Calculations on Cmc21 Bi2GeO5(110) on Pm-3m TlCl(100), fit 2 with r2SCAN+rVV10 yield a work of separation of 0.494 J/m², a shortest distance across of 2.58 Å and an interface dipole of -0.161 eV. Calculations on a RbH(100) [Fm-3m]/SrS(100) [Fm-3m] stack, coincidence cell 2 with r2SCAN+rVV10 yield a work of separation of 0.410 J/m², a shortest distance across of 2.71 Å and an interface dipole of -2.05 eV. With r2SCAN+rVV10, we obtain for a Sr2B2O5(101) [P21/c]/SiO2(10-10) [P3221] stack a shortest distance across of 1.62 Å. With r2SCAN with HSE06 band edges, we obtain for Tl3Pt on amorphous SiO2 (remark: a learned potential made the glass; doubtful) a hole barrier of 5.50 eV. Calculations on Fm-3m ZrN(100) on I4/mcm BaTe2(112) with r2SCAN+rVV10 with HSE06 band edges (remark: this method failed a lab check: a barrier's change between two metals on one substrate) yield an electron barrier of 0.336 eV and a hole barrier of 0.744 eV. Calculations on P63/mmc AuSn(10-10) on I4/mmm Sr3Ti2O7(001) with r2SCAN+rVV10 yield a shortest distance across of 2.10 Å and an interface dipole of 2.64 eV. With r2SCAN+rVV10 with HSE06 band edges, we obtain for ThRh3(100) [Pm-3m] on AuBr(001) [P42/ncm] (remark: this method failed a lab check: a barrier's change between two metals on one substrate) an electron barrier of 1.54 eV and a hole barrier of 0.961 eV. Calculations on the SrCO3(001) [Pnma]/Cu2O(111) [Pn-3m] heterojunction with r2SCAN+rVV10 with HSE06 band edges yield a valence offset (film less substrate) of -3.06 eV and a conduction offset (film less substrate) of 1.39 eV.